{"compound": "tetragonal AlInAg2Se4", "space_group": "I-4, no. 82", "method": "DFT-r2SCAN", "remark": "doubtful", "κ_L along the c axis at 300 K [W/m-K]": 0.744}